Computed values

With r2SCAN molecular dynamics, we obtain for the recoil ejection of SiCl from the surface of Si(111), with one H on each top Si atom, then modified (H replaced by Cl: 0.9 per nm²) (kick along the outward normal to the group SiCl as a whole, which has 3 Si-Si bonds to the surface and whose Si lies 2.09 Å below the highest atom, 1.15 nm² cell at 0 K, one trajectory after a recoil of 9.622 eV) a kinetic energy of the SiCl along the normal (at 126.26 fs) of 0.70 eV.